AlLaTe2 in Pm, n-type conduction by HSE06+SOC → Seebeck coefficient at 600 K (doping 1e+18 per cm³) -525 μV/K, Seebeck coefficient at 600 K (doping 1e+19 per cm³) -346 μV/K, Seebeck coefficient at 600 K (doping 1e+20 per cm³) -175 μV/K, Seebeck coefficient at 600 K (doping 1e+21 per cm³) -83 μV/K
half-Heusler BiNiSc, mobile holes (h⁺) by r2SCAN+SOC (remark: The undoped crystal's own electrons and holes change the coefficient by 10 μV/K or more up to 10¹⁸ per cm³ at 300 K, up to 10²⁰ at 600 K and up to 10²⁰ at 900 K, and the second set's often at heavier doping and lower temperature too. Those values, of which some even have their sign reversed, hang on the gap, and on giving electrons and holes the same relaxation time. HSE06 gives these bands a gap of 0.18 eV) → Seebeck coefficient at 600 K (doping 1e+18 per cm³) 17 μV/K, Seebeck coefficient at 600 K (doping 1e+19 per cm³) 83 μV/K, Seebeck coefficient at 600 K (doping 1e+20 per cm³) 182 μV/K, Seebeck coefficient at 600 K (doping 1e+21 per cm³) 63 μV/K
Zn7Ba2F18 in P-1, mobile holes (h⁺) by HSE06+SOC (remark: The holes are so heavy that they may hop rather than move in bands, which the calculation assumes) → Seebeck coefficient at 600 K (doping 1e+18 per cm³) 810 μV/K, Seebeck coefficient at 600 K (doping 1e+19 per cm³) 612 μV/K, Seebeck coefficient at 600 K (doping 1e+20 per cm³) 413 μV/K, Seebeck coefficient at 600 K (doping 1e+21 per cm³) 215 μV/K
TiZr2Pb3O9 in Cm, n-type conduction by r2SCAN+SOC → Seebeck coefficient at 600 K (doping 1e+18 per cm³) -638 μV/K, Seebeck coefficient at 600 K (doping 1e+19 per cm³) -443 μV/K, Seebeck coefficient at 600 K (doping 1e+20 per cm³) -271 μV/K, Seebeck coefficient at 600 K (doping 1e+21 per cm³) -129 μV/K
ZrHfS6 in Pm, mobile holes (h⁺) by r2SCAN+SOC → Seebeck coefficient at 600 K (doping 1e+18 per cm³) 714 μV/K, Seebeck coefficient at 600 K (doping 1e+19 per cm³) 516 μV/K, Seebeck coefficient at 600 K (doping 1e+20 per cm³) 321 μV/K, Seebeck coefficient at 600 K (doping 1e+21 per cm³) 147 μV/K
Ca4ZnO5 in I4, holes by r2SCAN+SOC → Seebeck coefficient at 600 K (doping 1e+18 per cm³) 838 μV/K, Seebeck coefficient at 600 K (doping 1e+19 per cm³) 640 μV/K, Seebeck coefficient at 600 K (doping 1e+20 per cm³) 441 μV/K, Seebeck coefficient at 600 K (doping 1e+21 per cm³) 242 μV/K
Y2OS2 in P21/c, electrons by r2SCAN+SOC → Seebeck coefficient at 600 K (doping 1e+18 per cm³) -765 μV/K, Seebeck coefficient at 600 K (doping 1e+19 per cm³) -566 μV/K, Seebeck coefficient at 600 K (doping 1e+20 per cm³) -369 μV/K, Seebeck coefficient at 600 K (doping 1e+21 per cm³) -174 μV/K
GaRh5Mg2B2 in P4/mbm, n-type conduction by r2SCAN+SOC (remark: The undoped crystal's own electrons and holes change the coefficient by 10 μV/K or more up to 10²¹ per cm³ at 300 K, up to 10²¹ at 600 K and up to 10²¹ at 900 K, and the second set's often at heavier doping and lower temperature too. Those values, of which some even have their sign reversed, hang on the overlap, and on giving electrons and holes the same relaxation time. r2SCAN can close a real gap) → Seebeck coefficient at 600 K (doping 1e+18 per cm³) 19 μV/K, Seebeck coefficient at 600 K (doping 1e+19 per cm³) 19 μV/K, Seebeck coefficient at 600 K (doping 1e+20 per cm³) 19 μV/K, Seebeck coefficient at 600 K (doping 1e+21 per cm³) 20 μV/K
Pd3Cs2S4 in Fmmm, mobile holes (h⁺) by r2SCAN+SOC (remark: The undoped crystal's own electrons and holes change the coefficient by 10 μV/K or more up to 10¹⁸ per cm³ at 900 K, and the second set's often at heavier doping and lower temperature too. Those values hang on the gap, and on giving electrons and holes the same relaxation time. r2SCAN usually makes a gap too narrow. HSE06 gives these bands a gap of 2.35 eV) → Seebeck coefficient at 600 K (doping 1e+18 per cm³) 769 μV/K, Seebeck coefficient at 600 K (doping 1e+19 per cm³) 571 μV/K, Seebeck coefficient at 600 K (doping 1e+20 per cm³) 374 μV/K, Seebeck coefficient at 600 K (doping 1e+21 per cm³) 186 μV/K
Ta2Zn2O7 in C2/c, n-type conduction by r2SCAN+SOC → Seebeck coefficient at 600 K (doping 1e+18 per cm³) -679 μV/K, Seebeck coefficient at 600 K (doping 1e+19 per cm³) -481 μV/K, Seebeck coefficient at 600 K (doping 1e+20 per cm³) -285 μV/K, Seebeck coefficient at 600 K (doping 1e+21 per cm³) -106 μV/K
CuNa2P in Cmcm, n-type conduction by r2SCAN+SOC (remark: The undoped crystal's own electrons and holes change the coefficient by 10 μV/K or more up to 10¹⁸ per cm³ at 900 K, and the second set's often at heavier doping and lower temperature too. Those values hang on the gap, and on giving electrons and holes the same relaxation time. r2SCAN usually makes a gap too narrow. HSE06 gives these bands a gap of 1.31 eV) → Seebeck coefficient at 600 K (doping 1e+18 per cm³) -505 μV/K, Seebeck coefficient at 600 K (doping 1e+19 per cm³) -311 μV/K, Seebeck coefficient at 600 K (doping 1e+20 per cm³) -153 μV/K, Seebeck coefficient at 600 K (doping 1e+21 per cm³) -66 μV/K
α-AlCaF5, n-type conduction by HSE06+SOC → Seebeck coefficient at 600 K (doping 1e+18 per cm³) -511 μV/K, Seebeck coefficient at 600 K (doping 1e+19 per cm³) -315 μV/K, Seebeck coefficient at 600 K (doping 1e+20 per cm³) -136 μV/K
Ga2Ca3Ge4O14 in C2, n-type conduction by HSE06+SOC → Seebeck coefficient at 600 K (doping 1e+18 per cm³) -461 μV/K, Seebeck coefficient at 600 K (doping 1e+19 per cm³) -267 μV/K, Seebeck coefficient at 600 K (doping 1e+20 per cm³) -102 μV/K
CdSnAsP in Cc, holes by r2SCAN+SOC (remark: The undoped crystal's own electrons and holes change the coefficient by 10 μV/K or more up to 10¹⁸ per cm³ at 600 K and up to 10¹⁹ at 900 K, and the second set's often at heavier doping and lower temperature too. Those values, of which some even have their sign reversed, hang on the gap, and on giving electrons and holes the same relaxation time. r2SCAN usually makes a gap too narrow. HSE06 gives these bands a gap of 0.74 eV) → Seebeck coefficient at 600 K (doping 1e+18 per cm³) 441 μV/K, Seebeck coefficient at 600 K (doping 1e+19 per cm³) 368 μV/K, Seebeck coefficient at 600 K (doping 1e+20 per cm³) 203 μV/K, Seebeck coefficient at 600 K (doping 1e+21 per cm³) 85 μV/K
Mo2Ca2Sr3BaO12 in R3m, mobile holes (h⁺) by HSE06+SOC → Seebeck coefficient at 600 K (doping 1e+18 per cm³) 803 μV/K, Seebeck coefficient at 600 K (doping 1e+19 per cm³) 605 μV/K, Seebeck coefficient at 600 K (doping 1e+20 per cm³) 407 μV/K, Seebeck coefficient at 600 K (doping 1e+21 per cm³) 210 μV/K
Cu2HgSnTeS3 in Cm, electrons by HSE06+SOC → Seebeck coefficient at 600 K (doping 1e+18 per cm³) -302 μV/K, Seebeck coefficient at 600 K (doping 1e+19 per cm³) -138 μV/K, Seebeck coefficient at 600 K (doping 1e+20 per cm³) -75 μV/K
Cd2Sn2AsP3 in C2, holes by HSE06+SOC → Seebeck coefficient at 600 K (doping 1e+18 per cm³) 576 μV/K, Seebeck coefficient at 600 K (doping 1e+19 per cm³) 382 μV/K, Seebeck coefficient at 600 K (doping 1e+20 per cm³) 209 μV/K, Seebeck coefficient at 600 K (doping 1e+21 per cm³) 85 μV/K
ScWN3 in P21/m, holes by r2SCAN+SOC → Seebeck coefficient at 600 K (doping 1e+18 per cm³) 757 μV/K, Seebeck coefficient at 600 K (doping 1e+19 per cm³) 559 μV/K, Seebeck coefficient at 600 K (doping 1e+20 per cm³) 361 μV/K, Seebeck coefficient at 600 K (doping 1e+21 per cm³) 173 μV/K
Sn2SeS3 in Pm, mobile holes (h⁺) by HSE06+SOC → Seebeck coefficient at 600 K (doping 1e+18 per cm³) 648 μV/K, Seebeck coefficient at 600 K (doping 1e+19 per cm³) 450 μV/K, Seebeck coefficient at 600 K (doping 1e+20 per cm³) 256 μV/K, Seebeck coefficient at 600 K (doping 1e+21 per cm³) 98 μV/K
InSiTe3 in P-31m, n-type conduction by r2SCAN+SOC (remark: The undoped crystal's own electrons and holes change the coefficient by 10 μV/K or more up to 10¹⁸ per cm³ at 600 K and up to 10¹⁹ at 900 K, and the second set's often at heavier doping and lower temperature too. Those values hang on the gap, and on giving electrons and holes the same relaxation time. r2SCAN usually makes a gap too narrow. HSE06 gives these bands a gap of 0.81 eV) → Seebeck coefficient at 600 K (doping 1e+18 per cm³) -517 μV/K, Seebeck coefficient at 600 K (doping 1e+19 per cm³) -371 μV/K, Seebeck coefficient at 600 K (doping 1e+20 per cm³) -186 μV/K, Seebeck coefficient at 600 K (doping 1e+21 per cm³) -60 μV/K
TaAlO4 in Pnc2, n-type conduction by HSE06+SOC → Seebeck coefficient at 600 K (doping 1e+18 per cm³) -825 μV/K, Seebeck coefficient at 600 K (doping 1e+19 per cm³) -627 μV/K, Seebeck coefficient at 600 K (doping 1e+20 per cm³) -428 μV/K, Seebeck coefficient at 600 K (doping 1e+21 per cm³) -231 μV/K
Ba2BN2F in Pnma, holes by r2SCAN+SOC → Seebeck coefficient at 600 K (doping 1e+18 per cm³) 724 μV/K, Seebeck coefficient at 600 K (doping 1e+19 per cm³) 526 μV/K, Seebeck coefficient at 600 K (doping 1e+20 per cm³) 330 μV/K, Seebeck coefficient at 600 K (doping 1e+21 per cm³) 154 μV/K
(NH4)2NaGaF6 in Fm-3m, electrons by r2SCAN+SOC → Seebeck coefficient at 600 K (doping 1e+18 per cm³) -506 μV/K, Seebeck coefficient at 600 K (doping 1e+19 per cm³) -310 μV/K, Seebeck coefficient at 600 K (doping 1e+20 per cm³) -133 μV/K
MgSnP2O8 in C2/m, n-type conduction by r2SCAN+SOC → Seebeck coefficient at 600 K (doping 1e+18 per cm³) -515 μV/K, Seebeck coefficient at 600 K (doping 1e+19 per cm³) -318 μV/K, Seebeck coefficient at 600 K (doping 1e+20 per cm³) -141 μV/K, Seebeck coefficient at 600 K (doping 1e+21 per cm³) -41 μV/K